bulk 2H-molybdenum disulfide, interstitial Si (Si_i) diffusion, neutral
functional: RPA+ on r²SCAN's orbitals
remark: r2SCAN's gap at that k-point is only 0.16 eV in one structure, and the RPA is unsure at small gaps; this method missed its lab check
migration energy within the (0 0 1) plane: 0.76 eV

Y2PdGa (space group P21/m), (001) surface, ending in Y over Pd
functional: DFT (r2SCAN)
mean in-plane tensile surface stress: 1.3 N/m

ferroelectric orthorhombic hafnium oxide, pair made of Zr on the Hf site and an O interstitial
functional: hybrid DFT (HSE06)
remark: shallow levels aren't counted
lowest stable charge state: -2 e

Mg2NiIr5B2 (space group P4/mbm, tetragonal), (110) facet, top layer half a layer of Ni, then MgIr2
functional: DFT (r2SCAN)
perpendicular relaxation of the outermost nickel atoms away from the slab's central plane: -0.07 angstrom

rutile germanium dioxide (space group P42/mnm, tetragonal), pair made of As on the Ge site and N on the O site
functional: DFT (r2SCAN)
remark: As_Ge–N_O(+6) may not be converged; the host may rearrange around As_Ge–N_O(+6); N_O(+5) can rearrange into a lower defect; N_O(+5) may not be converged; the host may rearrange around N_O(+5)
complex binding energy (positive = bound) for (As_Ge-N_O)^{••••••} formed from As_Ge^{•} + N_O^{•••••}: -0.64 eV

MnCo3Ga2 (space group Cmmm), (110) surface, ending in Mn over Co
functional: DFT (r2SCAN)
E_vac − EF: 3.8 eV

Sc2Ge0.2Si1.8O7 (space group C2/m, monoclinic), random mixed crystal
functional: DFT (r2SCAN)
enthalpy of mixing: 1.8 meV atom⁻¹
ΔH_mix/[x(1 − x)]: 0.107 eV per shared site
theoretical density: 3.47 g cm⁻³
excess volume relative to Vegard's law: 0.0 %

antiperovskite Fe3RhN, (110) facet, top layer half a layer of Fe, then FeRhN
functional: DFT (r2SCAN)
surface formation energy: 2.2 J/m²

NpS2Cl2 (space group C2/m)
functional: r²SCAN+rVV10
shortest S–S bond length: 2.05 angstrom
Np–Cl nearest-neighbor distance: 2.71 angstrom

Mg3TeO6 (magnesium orthotellurate) (space group R-3, rhombohedral), Mn on the Mg site
functional: r²SCAN with HSE06 band edges
ZPL position for hole capture by a center of charge 0: 2.66 eV
reorganization energy for hole capture by the q = 0 defect: 1.31 eV
mean phonon energy ħω for hole capture at q = 0: 59 meV
S (Huang–Rhys, lower bound) for h⁺ capture at q = 0: 22.3
classical barrier for nonradiative hole capture in charge state 0: 0.35 eV
Eem (radiative h⁺ capture, initial charge 0): 1.35 eV

2H-tungsten disulfide, H on the S site
functional: hybrid DFT (HSE06)
ZPL position for hole capture by a center of charge -1: 1.07 eV
reorganization energy for hole capture by the q = -1 defect: 0.20 eV
mean phonon energy ħω for hole capture at q = -1: 74 meV
classical barrier for nonradiative hole capture in charge state -1: 0.94 eV
Eem (radiative h⁺ capture, initial charge -1): 0.87 eV
PL band width W(300 K) for hole capture by the -1 state: 0.30 eV

B20 RuGe (space group P213), (111) surface, ending in Ru over 3 Ge and, on the other side, ending in Ge over 3 Ru
functional: DFT (r2SCAN)
mean surface energy γ: 1.90 J/m²
isotropic part of the mean tensile surface stress: 1.8 N/m

Ta6Zn7 (space group R-3m, rhombohedral), interchange of one Ta atom and one Zn atom, charge: 0
functional: DFT (r2SCAN)
total energy change on exchanging the positions of two nearby atoms: 1.54 eV

K2ThSeS2 (space group C2/m, monoclinic), N on the Se site
functional: r²SCAN+rVV10 with HSE06 band edges
remark: further charges may be stable
number of unpaired electrons in the +2 charge state: 1
number of unpaired electrons in the +1 charge state: 0.00
number of unpaired electrons in the -1 charge state: 0.00

BaSrAg2Te2F2 (space group P4mm, tetragonal), Cd on the Ag site, under the most favorable growth conditions for the defect
functional: r²SCAN with HSE06 band edges
energy of formation for net charge +1 with the electron chemical potential at the VBM: -0.22 eV
energy of formation for net charge -1 with the electron chemical potential at the VBM: 3.67 eV
energy of formation for net charge -2 with the electron chemical potential at the VBM: 6.32 eV
energy of formation for net charge -3 with the electron chemical potential at the VBM: 8.77 eV

Mg2Mo3O8 (space group P63mc, hexagonal), O vacancy defect, 2a (0, 0, 0.08), allowed μi giving the lowest defect ΔHf
functional: r²SCAN with HSE06 band edges
remark: further charges may be stable
defect formation energy E^f for a mid-gap Fermi level: 1.62 eV

MgSn2O5 (space group Cmcm), Sn on Mg's site
functional: r²SCAN with HSE06 band edges
remark: further charges may be stable
number of unpaired electrons in the +2 charge state: 0.00
number of unpaired electrons in the +1 charge state: 1

Cu2GaAlTe4 (space group I-4), Cu vacancy, site 2c at 0 0.5 0.25, in the growth that favours it most
functional: r²SCAN+rVV10 with HSE06 band edges
energy of formation for net charge 0 with the electron chemical potential at the VBM: 0.42 eV
energy of formation for net charge -1 with the electron chemical potential at the VBM: 0.46 eV

cubic yttrium oxide, pair made of Ca on the Y site and an Y vacancy defect
functional: PBE0
remark: the host may rearrange around Ca_Y–v_Y(+1); the host may rearrange around Ca_Y–v_Y(0)
ε(+/0) − Ev: 1.23 eV

Ca2ZnN2 (space group I4/mmm), Li on Zn's site
functional: r²SCAN with HSE06 band edges
ε(0/-) − Ev: 0.07 eV
Ec − ε(0/-): 1.57 eV

In2MoO6 (space group P42/mnm, tetragonal), N on the O site, 8j site at (0.31, 0.31, 0.35)
functional: r²SCAN with HSE06 band edges
ZPL position for hole capture by a center of charge -1: 1.33 eV
reorganization energy for hole capture by the q = -1 defect: 0.71 eV
mean phonon energy ħω for hole capture at q = -1: 27 meV
S (Huang–Rhys, lower bound) for h⁺ capture at q = -1: 26.4
classical barrier for nonradiative hole capture in charge state -1: 0.14 eV
Eem (radiative h⁺ capture, initial charge -1): 0.62 eV

In2AlN3 (space group Cmc21, orthorhombic), N vacancy defect, site multiplicity 8, Wyckoff letter b, coordinates 0.15, 0.18, 0.6
functional: DD-RSH-CAM
ε(3+/2+) − Ev: 0.64 eV
Ec − ε(3+/2+): 1.68 eV
ε(2+/+) − Ev: 0.70 eV
Ec − ε(2+/+): 1.62 eV
ε(+/0) − Ev: 2.30 eV
Ec − ε(+/0): 0.02 eV

CdZn4O5 (space group I-4m2, tetragonal), Cd interstitial
functional: r²SCAN with HSE06 band edges
remark: further charges may be stable
number of unpaired electrons in the +2 charge state: 0.00
number of unpaired electrons in the +1 charge state: 1
number of unpaired electrons in the 0 charge state: 0.00

ScZr2Cu3Al3 (space group Amm2, orthorhombic), (010) facet, top layer Al, then Cu and, on the other side, top layer ScCuAl, then Al
functional: DFT (r2SCAN)
mean surface energy γ: 1.96 J/m²
isotropic part of the mean tensile surface stress: 1.4 N/m